First-principles data

## orthorhombic TiSi in Pnma, #62, V_Ti–C complex
r2SCAN+rVV10 on rescaled r2SCAN geometries results
remark: not checked against measurements
log10 of the vacancies per host atom needed to trap half of the C (100 °C): -6.7
log10 of the vacancies per host atom needed to trap half of the C (400 °C): -3.7
log10 of the vacancies per host atom needed to trap half of the C (800 °C): -2.3